DFT results

Zr8Al in I4/mmm by r2SCAN → net spin moment 0.00 μ_B/atom
Pa2Co6C in Fm-3m, No. 225 by r2SCAN → net spin moment 0.00 μ_B/atom